gas-phase dissociative electron attachment e⁻ + PMe2(NCO) → PMe2 + NCO⁻ / r2SCAN-D4//ωB97X-D3(BJ) (remark: not checked against measurements) / 0 K thermochemical threshold energy 0.35 eV
gas-phase dissociative electron attachment e⁻ + Si(allyl)H3 → SiH3 + allyl⁻ / CCSD(T)//ωB97X-D3(BJ) (remark: not checked against measurements) / 0 K thermochemical threshold energy 2.59 eV
dissociative electron attachment to gas-phase Ir(O)H$_{2}$ yielding O⁻ and IrH$_{2}$ / CCSD(T)//ωB97X-D3(BJ) (remark: not checked against measurements; some of this molecule's thresholds have a large triples correction) / 0 K thermochemical threshold energy 3.12 eV
gas-phase dissociative ionization e⁻ + Cu(nacnac)(NH3) → Cu(nacnac) + NH3⁺ + 2 e⁻, nacnac: N,N'-dimethyl-2,4-pentanediiminato / r2SCAN-D4//ωB97X-D3(BJ) (remark: not checked against measurements) / 0 K thermochemical threshold energy 10.72 eV
gas-phase electron-impact dissociative ionization e + CBr$_{3}$I → CBr$_{2}$I⁺ + Br + 2e / ωB97M-V//ωB97X-D3(BJ) / 0 K thermochemical threshold energy 9.88 eV
gas-phase dissociative ionization e⁻ + mmp → CH3OCH2C(CH3)2 + O⁺ + 2 e⁻, parent molecule: 1-methoxy-2-methyl-2-propoxyl radical / ωB97M-V//ωB97X-D3(BJ) (remark: not checked against measurements; unsure, as CCSD(T) disagrees) / 0 K thermochemical threshold energy 17.81 eV
the gas-phase dissociative electron attachment e⁻ + SeCl(OEt) → SeCl + OEt⁻ / CCSD(T)//ωB97X-D3(BJ) (remark: not checked against measurements) / 0 K thermochemical threshold energy 0.76 eV
gas-phase dissociative electron attachment e⁻ + MoOCl(NMe2) → MoCl(NMe2) + O⁻ / CCSD(T)//ωB97X-D3(BJ) (remark: not checked against measurements; some of this molecule's thresholds have a large triples correction; a ground state's spin is unsure) / 0 K thermochemical threshold energy 5.21 eV
gas-phase electron-impact dissociative ionization e + Co(CO)$_{2}$(NO)(N$_{2}$) → Co(CO)$_{2}$(N$_{2}$)⁺ + NO + 2e / B2GP-PLYP-D3(BJ)//ωB97X-D3(BJ) (remark: not checked against measurements) / 0 K thermochemical threshold energy 8.40 eV
the gas-phase dissociative ionization e⁻ + AlCl2(dmp) → AlCl(dmp) + Cl⁺ + 2 e⁻, dmp: 3-dimethylaminopropyl / PBE0-D3(BJ)//ωB97X-D3(BJ) (remark: not checked against measurements) / 0 K thermochemical threshold energy 18.27 eV
gas-phase dissociative electron attachment e⁻ + Ru(PhEt)(cod) → Ru(cod)⁻ + PhEt, PhEt: ethylbenzene, cod: 1,5-cyclooctadiene / ωB97M-V//ωB97X-D3(BJ) (remark: not checked against measurements) / 0 K thermochemical threshold energy 2.62 eV
gas-phase dissociative ionization e⁻ + SnMe2Et → SnMe2⁺ + C2H5 + 2 e⁻ / r2SCAN-D4//ωB97X-D3(BJ) (remark: not checked against measurements) / 0 K thermochemical threshold energy 8.96 eV
gas-phase dissociative ionization e⁻ + HfF4(thf) → HfF4⁺ + THF + 2 e⁻, thf: tetrahydrofuran / B2GP-PLYP-D3(BJ)//ωB97X-D3(BJ) (remark: not checked against measurements) / 0 K thermochemical threshold energy 15.38 eV
fragmentation of vapor-phase HfH$_{3}$(SH) on electron capture into a structurally rearranged HfH$_{2}$(SH)⁻ ion and a neutral hydrogen atom / ωB97M-V//ωB97X-D3(BJ) (remark: not checked against measurements) / 0 K thermochemical threshold energy -0.01 eV
the gas-phase ion-pair formation e⁻ + AlH(OEt) → Al(OEt)⁺ + H⁻ + e⁻ / ωB97M-V//ωB97X-D3(BJ) (remark: not checked against measurements) / 0 K thermochemical threshold energy 9.27 eV
electron ionization of gaseous Si(CF$_{3}$)Cl$_{3}$ with neutral loss of SiCl$_{3}$ to leave CF$_{3}$⁺ and 2 free electrons / r2SCAN-D4//ωB97X-D3(BJ) (remark: not checked against measurements) / 0 K thermochemical threshold energy 12.41 eV
gas-phase dissociative ionization e⁻ + GaCl3(NMe3) → GaCl2(NMe3)⁺ + Cl + 2 e⁻ / r2SCAN-D4//ωB97X-D3(BJ) (remark: not checked against measurements) / 0 K thermochemical threshold energy 10.88 eV
the gas-phase dissociative electron attachment e⁻ + OsOF3 → OsF3 + O⁻ / B2GP-PLYP-D3(BJ)//ωB97X-D3(BJ) (remark: not checked against measurements) / 0 K thermochemical threshold energy 4.21 eV
electron ionization of gaseous Co(CO)(NO)(PF$_{3}$) with neutral loss of Co(CO)(NO) to leave PF$_{3}$⁺ and 2 free electrons / r2SCAN-D4//ωB97X-D3(BJ) (remark: not checked against measurements) / 0 K thermochemical threshold energy 12.68 eV
gas-phase DEA channel Pt(C$_{2}$H$_{4}$)(CO)$_{3}$ + e⁻ → Pt(CO)$_{3}$⁻ + C$_{2}$H$_{4}$ / r2SCAN-D4//ωB97X-D3(BJ) (remark: not checked against measurements) / 0 K thermochemical threshold energy -1.19 eV
gas-phase dissociative electron attachment e⁻ + SnMe2I → SnMe2 + I⁻ / CCSD(T)//ωB97X-D3(BJ) (remark: not checked against measurements) / 0 K thermochemical threshold energy -1.19 eV
gas-phase dissociative ionization e⁻ + GeMe3(OAc) → GeMe2(OAc)⁺ + CH3 + 2 e⁻ / B2GP-PLYP-D3(BJ)//ωB97X-D3(BJ) (remark: not checked against measurements) / 0 K thermochemical threshold energy 9.11 eV
the gas-phase dissociative ionization e⁻ + RhH → Rh + H⁺ + 2 e⁻ / ωB97M-V//ωB97X-D3(BJ) (remark: not checked against measurements; a ground state's spin is unsure; an atom's spin-orbit lowering may be too small) / 0 K thermochemical threshold energy 16.44 eV
gas-phase ion-pair formation e⁻ + AlH2(OiPr) → AlH(OiPr)⁺ + H⁻ + e⁻ / CCSD(T)//ωB97X-D3(BJ) (remark: not checked against measurements) / 0 K thermochemical threshold energy 9.54 eV